DFT results

* SiCl$_2$/Ru(0001), clean surface, adsorbed as the whole molecule, 0.99 per square nanometre: r2SCAN+rVV10 (remark: at best metastable, as a reacted form is lower in r2SCAN+rVV10) total Bader charge summed over the adsorbate atoms, net of nuclear charge 0.14 e, ΔWF on adsorption 0.14 eV